With DFT (r2SCAN), we obtain for Ru in fcc Cu (at the Σ7 (321)[1̄11] STGB) (substitutional at Cu site, 1.05 solute atoms/nm²) a closest Ru-Cu approach of 2.51 Å, a net Bader charge of the Ru solute atom of -0.13 e and an extra boundary-normal displacement of the grains compared with the clean boundary (positive = expansion) of 0.00 Å.